Calculated properties

| Compound | Space group | System | Method | Result |
|---|---|---|---|---|
| TaMo$_{3}$S$_{5}$Se$_{3}$ | Pm | +1.5% [001] uniaxial strain | PBE+D3(BJ) | longest S bond length in the first coordination shell 2.439 Å; average strain perpendicular to the loading direction -0.062 % |
| SnCdSSe | Pm | +3% biaxial strain in the (001) plane | rev-vdW-DF2 | longest S bond length in the first coordination shell 3.274 Å; out-of-plane strain normal to (001) -1.541 % |